Q: What does r2SCAN give for tetragonal Ca₂Pd₂In (P4/mbm)?
A: The magnetization M is 0.00 μB per atom.